Simulation summary

a 4-layer stack of BN in Ab Bc Ca Bc stacking, sites lettered from the bottom, anions in capitals by r2SCAN+rVV10 → lattice constant (fixed at the monolayer value) 2.498 Å, Δφ (electrostatic potential in vacuum, above minus below) 123.2 mV, vertical 2D polarization (up is positive) 1.091 pC/m
a stack of WS2, MoS2 and WS2 (bottom to top) in AbA CaC AbA stacking, sites lettered from the bottom, anions in capitals, strained to a common lattice by r2SCAN+rVV10 (remark: not checked against measurements) → lattice constant a 3.173 Å, WS2 layer strain (biaxial) -0.02 %, MoS2 layer strain (biaxial) 0.05 %, interlayer E_bind (per interface) 21.96 meV/Å^2, Δφ (electrostatic potential in vacuum, above minus below) 0.0 mV, vertical 2D polarization (up is positive) 0.000 pC/m
4-layer WS2 nanosheet in an AbA-BcB-CaC-BcB arrangement, stacking listed bottom to top, anions in uppercase by r2SCAN+rVV10 → lattice constant (fixed at the monolayer value) 3.173 Å, Δφ (electrostatic potential in vacuum, above minus below) -54.7 mV, vertical 2D polarization (up is positive) -0.484 pC/m
stack of α-In2Se3 (fourfold side down), α-In2Se3 (fourfold side up) and α-In2Se3 (fourfold side down) (bottom to top) in AbBcA CaBbC AbBcA stacking, stacking listed bottom to top, anions in uppercase by optB86b-vdW (remark: not checked against measurements) → lattice constant (fixed at the monolayer value) 4.047 Å, interlayer E_bind (per interface) 19.29 meV/Å^2, Δφ (electrostatic potential in vacuum, above minus below) -1176.9 mV, vertical 2D polarization (up is positive) -10.42 pC/m
antiparallel PtS2-on-HfS2 bilayer along the AbC AcB → AbC BaC sliding path, site order bottom to top, uppercase = anion, coherently strained layers by optB86b-vdW (remark: not checked against measurements) → lattice constant a 3.576 Å, change in the electrostatic potential offset (upper vacuum plateau minus lower) -138.2 mV, switchable P_2D (half the absolute change in vertical dipole per area) 0.612 pC/m
4L-WSe2 in the AbA-BcB-CbC-BaB configuration, stacking listed bottom to top, anions in uppercase by r2SCAN+rVV10 → lattice constant (fixed at the monolayer value) 3.303 Å
bilayer of WSSe (S-W-Se from the bottom) on WSe2 sliding from AbA BaB to AbA CbC stacking, site order bottom to top, uppercase = anion, coherently strained layers by LDA (remark: not checked against measurements) → lattice constant a 3.220 Å, change in the electrostatic potential offset (upper vacuum plateau minus lower) -14.0 mV, switchable P_2D (half the absolute change in vertical dipole per area) 0.062 pC/m, sliding energy barrier from AbA BaB stacking 32.97 meV per unit cell, sliding energy barrier per unit area from AbA BaB stacking 3.672 meV/Å^2, sliding barrier height (initial stacking AbA CbC) 3.41 meV per unit cell
MoS2 multilayer made of 4 monolayers ordered AbA, BaB, AcA, CaC from bottom to top, stacking listed bottom to top, anions in uppercase by r2SCAN+rVV10 → lattice constant (fixed at the monolayer value) 3.171 Å
parallel-aligned 2L InSe under interlayer sliding from AbbA-BccB to AbbA-CaaC stacking, biaxially strained by -1%, stacking written from the bottom layer up, anion sites capitalized by rev-vdW-DF2 (remark: not checked against measurements) → lattice parameter fixed to that of the isolated monolayer at the same strain 3.994 Å, change in the electrostatic potential offset (upper vacuum plateau minus lower) 27.5 mV, switchable P_2D (half the absolute change in vertical dipole per area) 0.122 pC/m, 2D elastic stiffness constant C11 of the monolayer 55.2 N/m, 2D elastic stiffness constant C12 of the monolayer 15.9 N/m
AbA CaC AcA CbC stacking polytype of 4-layer MoSe2, stacking listed bottom to top, anions in uppercase by LDA (remark: not checked against measurements) → lattice constant (fixed at the monolayer value) 3.244 Å, Δφ (electrostatic potential in vacuum, above minus below) 0.0 mV, vertical 2D polarization (up is positive) 0.000 pC/m
5-layer stack of H-MoTe2 in AbA CaC AbA CaC AbA stacking, stacking listed bottom to top, anions in uppercase by rev-vdW-DF2 (remark: not checked against measurements) → lattice constant (fixed at the monolayer value) 3.523 Å, interlayer E_bind (per interface) 22.81 meV/Å^2, Δφ (electrostatic potential in vacuum, above minus below) 0.0 mV, vertical 2D polarization (up is positive) 0.000 pC/m
5-layer stack of GaSe in AbbA CaaC AbbA CaaC AbbA stacking, stacking listed bottom to top, anions in uppercase by rev-vdW-DF2 (remark: not checked against measurements) → lattice constant (fixed at the monolayer value) 3.783 Å, interlayer E_bind (per interface) 15.65 meV/Å^2, Δφ (electrostatic potential in vacuum, above minus below) 0.0 mV, vertical 2D polarization (up is positive) 0.000 pC/m
antiparallel-stacked SnSe2 bilayer (interlayer sliding, AbC AcB → AbC BaC), biaxially strained by +2%, stacking written from the bottom layer up, anion sites capitalized by optB86b-vdW (remark: not checked against measurements) → lattice parameter fixed to that of the isolated monolayer at the same strain 3.908 Å, change in the electrostatic potential offset (upper vacuum plateau minus lower) -73.5 mV, switchable P_2D (half the absolute change in vertical dipole per area) 0.325 pC/m, 2D elastic stiffness constant C11 of the monolayer 53.3 N/m, 2D elastic stiffness constant C12 of the monolayer 11.4 N/m
MoSe2-WSe2-MoSe2 sandwich structure with AbA-CaC-AcA stacking order from bottom to top, site order bottom to top, uppercase = anion, coherently strained layers by optB86b-vdW (remark: not checked against measurements) → lattice constant a 3.293 Å, interlayer E_bind (per interface) 25.06 meV/Å^2, Δφ (electrostatic potential in vacuum, above minus below) 51.8 mV, vertical 2D polarization (up is positive) 0.459 pC/m
bilayer of H-MoSTe (Te-Mo-S from the bottom) on WSe2 sliding from AbA BaB to AbA CbC stacking, site order bottom to top, uppercase = anion, coherently strained layers by LDA (remark: not checked against measurements) → lattice constant a 3.271 Å, change in the electrostatic potential offset (upper vacuum plateau minus lower) 29.8 mV, switchable P_2D (half the absolute change in vertical dipole per area) 0.132 pC/m, sliding energy barrier from AbA BaB stacking 52.31 meV per unit cell, sliding energy barrier per unit area from AbA BaB stacking 5.643 meV/Å^2, sliding barrier height (initial stacking AbA CbC) 0.36 meV per unit cell
a bilayer of PtSSe (S-Pt-Se from the bottom) on H-MoTe2 sliding from AbA BcA to AbA CaB stacking, sites lettered from the bottom, anions in capitals, strained to a common lattice by r2SCAN+rVV10 (remark: not checked against measurements) → lattice constant a 3.571 Å, biaxial strain of the H-MoTe2 layer 0.99 %, biaxial strain of the PtSSe (S-Pt-Se from the bottom) layer -0.98 %, magnitude of the electrostatic potential step across a lone PtSSe layer on this lattice 0.736 V, change in the electrostatic potential offset (upper vacuum plateau minus lower) 174.7 mV, switchable P_2D (half the absolute change in vertical dipole per area) 0.773 pC/m